Calculated properties

Calculations on Cr-substituted polar orthorhombic ZrO$_{2}$ with Cr on 6.25% of cation sites and 1.56% of the O sites vacant to compensate it (zero stress, single Zr$_{30}$Cr$_{2}$O$_{63}$ SQS cell, homogeneous polarization switching with polar and spacer layers interchanged) with HSE06 on r2SCAN+rVV10 geometries yield a theoretical band gap E$_{g}$ (at the transition state) of 3.71 eV.

With HSE06 on r2SCAN+rVV10 geometries, we obtain for HfO$_{2}$ in the tetragonal P42/nmc structure with Nd replacing 12.5% of the cations, charge-balanced by vacancies on 3.12% of the O sites (σ = 0, single SQS configuration, Hf$_{28}$Nd$_{4}$O$_{62}$) (remark: not checked against measurements; the tetragonal cell is distorted, and is tetragonal only on average; 4f levels left out) a theoretical band gap E$_{g}$ (counting any defect levels) of 5.80 eV.

Calculations on tetragonal (P42/nmc) HfO2 with Sr on 6.25% of the cation sites and compensating vacancies on 3.12% of the O sites (stress-free, one quasi-random Hf30Sr2O62 cell) with HSE06 on r2SCAN+rVV10 geometries (remark: not checked against measurements; the tetragonal cell is distorted, and is tetragonal only on average) yield a theoretical band gap E$_{g}$ (counting any defect levels) of 5.93 eV.

With r2SCAN+rVV10, we obtain for layered hexagonal phase of AlN with a gadolinium cation fraction of 16.7%, constrained to stay flat (on a wurtzite-phase (0001) template at +2% epitaxial strain, single quasirandom Al$_{40}$Gd$_{8}$N$_{48}$ supercell) (remark: the same calculation in HSE06 missed its lab check; 4f levels left out) a theoretical band gap E$_{g}$ (counting any defect levels) of 2.24 eV.

With HSE06 on r2SCAN+rVV10 geometries, we obtain for Pca2₁ ZrO$_{2}$ ((111) film at -3% in-plane biaxial strain, single-domain switching, polar and nonpolar (spacer) layers trading places) a theoretical band gap E$_{g}$ (at the transition state) of 5.68 eV.

Calculations on an α-In$_{2}$Se$_{3}$-structured Ga$_{2}$Se$_{3}$ single layer (+2% in-plane biaxial strain, relaxed starting from a polar phase, metal coordination number 4 in the lower sublayer and 6 in the upper) with PBEsol (remark: not checked against measurements) yield a theoretical band gap E$_{g}$ of 0.88 eV.

Calculations on wurtzite AlN with Mg on 8.33% of the cation sites and Ti on 8.33% of the cation sites ((0001) film at 0% biaxial strain, one quasi-random Al40Mg4Ti4N48 cell, lowest unconstrained path found for polarization reversal in 48 formula units) with HSE06 on r2SCAN+rVV10 geometries yield a theoretical band gap E$_{g}$ (at the transition state) of 3.22 eV.

With HSE06 on r2SCAN+rVV10 geometries, we obtain for polar orthorhombic (Pca21) Hf0.5Zr0.5O2 with Ti on 6.25% of the cation sites ((111) film at +3% biaxial strain, one quasi-random Hf15Zr15Ti2O64 cell) (remark: not checked against measurements) a theoretical band gap E$_{g}$ (counting any defect levels) of 4.72 eV.